DFT results

RuAl(110)/Pca2_1-Hf₀.₅Zr₀.₅O₂(001)/RuAl(110) heterostructure under short-circuit boundary conditions, d = 8 cation planes, ordered, CsCl-type RuAl strained to the film, ideal abrupt interfaces, one domain, P counted from cubic fluorite, top-interface coverage of 1/2 added H per outermost cation, polarized away from the top interface by PBEsol with a finer k-mesh on r2SCAN+rVV10 geometries (remark: not checked against measurements; includes any change in the interface's reconstruction) → energy change from the stoichiometric interface (relative to H2 at 0 K, uncorrected) -0.71 eV per H added